Calculated properties

Compound, Symmetry, Functional, Result
Ca6Se3Te2S, C2/m, DFT (r2SCAN), avg. distance from Te to its 6 NNs 3.110 Å; avg. distance from S to its 6 NNs 2.949 Å
ScSb3Se4TeS, Pm, r2SCAN+D3(BJ), avg. distance from Te to its 6 NNs 3.050 Å; avg. distance from S to its 6 NNs 2.966 Å
Sr2CaSnTe4, P2/m, DFT (r2SCAN), avg. distance from Te to its 6 NNs 3.281 Å
MgPb4Te4Se, C2/m, hybrid DFT (HSE06), avg. distance from Te to its 6 NNs 3.189 Å